DFT results

1. CsAu3S2 (P-3m1, #164), P_S, 1 in 12: MACE-MPA-0 (machine-learned potential) substitutional energy 0.80 eV
2. Mg9In4 (I4/m, #87), Ca_Mg (site 3 of 3), 1 in 27: r2SCAN meta-GGA substitutional energy -0.30 eV
3. TiSi2 (P3212, #153), Nb_Ti, 1 in 9: SCAN+rVV10 (remark: doubtful: it includes the strain energy of another functional's geometry) substitutional energy -0.12 eV
4. Ti3Ga2O (P4132, #213), Pb_Ga, 1 in 8: HSE06 hybrid DFT substitutional energy 2.23 eV
5. Mg2AuAg (P4/mmm, #123), Ca_Mg, 1 in 16: PET-OMat-S (machine-learned potential) substitutional energy 0.09 eV
6. Sn3PtS4Se4 (Pm, #6), Sb_Sn (next to 3 S and 3 Se), 1 in 6: r2SCAN+D3(BJ) substitutional energy 1.22 eV
7. KNaGdTaO5 (P4/nmm, #129), S_O (4-fold site), 1 in 20: HSE06 hybrid DFT (remark: doubtful: it includes the strain energy of another functional's geometry) substitutional energy 3.08 eV
8. Pb2ZrTiO6 (Cm), Sb substituting for Zr, 1 in 4: r2SCAN meta-GGA substitutional energy 7.80 eV
9. cubic SrFeO3, Nb_Sr, 1 in 8: r2SCAN+rVV10 (remark: doubtful) substitutional energy 1.11 eV
10. AgNO3 (R-3c), Cd substituting for Ag, 1 in 6: GGA-PBEsol substitutional energy -0.70 eV
11. Ti4AuZn (P4/mmm), Nb substituting for Ti (next to 8 Ti and 4 Zn), 1 in 16: rVV10 (remark: doubtful: it includes the strain energy of another functional's geometry) substitutional energy 0.48 eV
12. La2Cu2P3 (P-1, #2), C_P (8-fold site), 1 in 12: GGA-PBEsol substitutional energy 3.27 eV